HSE06 + SOC gives electrons in Y₂AgCuO₄ (#187) a Seebeck coefficient at 300 K (doping 1e+18 per cm³) of -486 μV/K, a Seebeck coefficient at 300 K (doping 1e+19 per cm³) of -290 μV/K, a Seebeck coefficient at 300 K (doping 1e+20 per cm³) of -117 μV/K and a Seebeck coefficient at 300 K (doping 1e+21 per cm³) of -35 μV/K.
HSE06 + SOC gives holes in Sc2(CO3)3 (I213) (remark: The holes are so heavy that they may hop rather than move in bands, which the calculation assumes) a Seebeck coefficient at 600 K (doping 1e+18 per cm³) of 874 μV/K, a Seebeck coefficient at 600 K (doping 1e+19 per cm³) of 675 μV/K, a Seebeck coefficient at 600 K (doping 1e+20 per cm³) of 477 μV/K and a Seebeck coefficient at 600 K (doping 1e+21 per cm³) of 278 μV/K.